Formula; Space group; Functional; Formation energy from the elements [eV/atom]
Tl₂Mn₃F₈; C2/m; r2SCAN+U; -2.61
KPd2Pb; Pmmn; r2SCAN; -0.26
murdochite-type Ni₆MnO₈; -; r2SCAN; -1.35
KLaTa₂O₇; Amm2; r2SCAN; -3.20